compound  symmetry  case  method  result
Mo4 Ni1 Ru1  P3m1, #156  at 10 GPa  r²SCAN  volume change -3.530 %
CdZn4S2Se3  Imm2  -2% biaxial strain in the (100) plane  BLYP+U  calculated band gap 1.45 eV
Ba2 Ga1 O6 Ta1  Fm-3m, #225  -  GGA-PBEsol  static dielectric constant κ 27.3
C1 Cr4 N1 Zn2  P-3m1, #164  -  GGA-PBEsol  formation enthalpy -0.20 eV/atom
Bi1 F1 Sr1 Zn1  P4/nmm, #129  +1.5% biaxial strain in the (001) plane, other dimensions held  r²SCAN+SOC  elastic strain energy 3.676 meV atom⁻¹; average of the two in-plane principal stresses (tension taken as positive) 1.660 GPa
zirconium(IV) telluride (ZrTe₂)  P-3m1, #164  -  r²SCAN  lowest q = 0 optical phonon frequency ν_opt (minus sign if imaginary) 101.8 cm-1
Cs2InBiI6  R3  +2.25% shear strain between [1-100] and [0001]  GGA-PBEsol  average distance from each atom to its closest neighbor 3.250 Å; shortest bond length from I to its first coordination sphere 3.068 Å; distance from I to its farthest first-shell neighbor 3.222 Å
Ge4 N8 Pb1 Si1  I-4, #82  -0.8% uniaxial strain along [001]  HSE  cell length a 6.901 Å; c lattice constant 6.906 Å; ρ_calc 6.441 g cm⁻³; average distance from each atom to its closest neighbor 1.814 Å; shortest bond length from Ge to its first coordination sphere 1.799 Å; distance from Ge to its farthest first-shell neighbor 1.910 Å
Mo1 N2 Ru3  P3m1, #156  -  PET-MAD-S 1.6 (machine-learned potential)  lowest q = 0 optical phonon frequency ν_opt (minus sign if imaginary) -60.12 cm-1
N1 Zn1  F-43m, #216  on the lattice of CoN  rMS-RPBEl  average DOS within approximately ±0.2 eV of the Fermi level 0.598 states/eV per atom; average vF 5.557 10⁵ m/s
Sr2Pb4O4BrCl3  P1  -  rev-vdW-DF2  hole eff. mass (directional harmonic avg.) 3.136 m_0
Cd3 Se5 Te1 Zn3  P3m1, #156  +1.6% biaxial strain in the (0001) plane  WC  hole eff. mass (directional harmonic avg.) 0.243 m_0